r2SCAN ΔSCF on r2SCAN+rVV10 geometries predicts that an F atom (bonded to P; one of 5 alike) of intact adsorbed PF5 on (101) face of alpha-cristobalite SiO2 carrying 4.9 hydroxyls per square nanometre as single silanols (adsorbate coverage of 0.61 per nm²) (remark: not checked against measurements; at best metastable, as a reacted form is lower) has a F 1s core-electron binding-energy shift relative to molecular PF5 in the gas phase, F bound to P, mean over 5 atoms of -1.74 eV, an initial-state F 1s core-level shift vs. F bonded to P in gas-phase PF5, averaged over 5 such atoms of -1.13 eV and a final-state effect on the F 1s BE shift, referenced to F bonded to P in the gas-phase PF5 molecule (average of 5 such atoms) of -0.61 eV.
PBEsol ΔSCF on r2SCAN+rVV10 geometries gives an F atom (in F5Mo; bonded to Mo, and to Hf of the surface) of reacted MoF6 (split into F5Mo (on Hf and O) and F (on Hf)) on fluorine-terminated m-HfO2(001) with a bridging F density of 7.6 nm⁻² (adsorbate coverage of 0.95 per nm²) (remark: not checked against measurements; one of several forms of this termination; the surface is metastable, as it has a lower form; other products may be lower) a F 1s BE shift (reference: F attached to Mo in MoF6 vapor) of -1.47 eV.
PBEsol ΔSCF on r2SCAN+rVV10 geometries predicts that an F atom (bonded to Si of the surface; F-surface Si 1.64 Å) of reacted XeF2 (split into Xe (with no bond to the surface) and 2 × F (on Si)) on Cl-capped Si(111) with Cl bonded 1:1 to the top-layer Si atoms (adsorbate coverage of 0.87 per nm²) (remark: not checked against measurements; other products may be lower) has a F 1s BE shift (reference: F attached to Xe in XeF2 vapor) of -0.04 eV.
r2SCAN ΔSCF on r2SCAN+rVV10 geometries predicts that an F atom (in F4W; bonded to W, and to Ti of the surface; one of 4 alike) of the adsorbed product of the step WF5* → WF4* + F* (earlier: WF6 dissociates at its bond to F) on bare, unpassivated (100) TiN (adsorbate coverage of 0.86 per nm²) (remark: not checked against measurements; the product may have lower forms) has a ΔBE(F 1s) vs. F bonded to W in WF6(g) (adsorbate-free surface work function Φ added) of -5.53 eV, a F 1s BE shift, initial-state part (adsorbate-free surface WF added, reference: F bonded to W in gas-phase WF6) of -2.96 eV and an electronic relaxation part of the work-function-corrected fluorine 1s XPS shift vs. F attached to W in WF6 vapour (Φ of the adsorbate-free surface added) of -2.57 eV.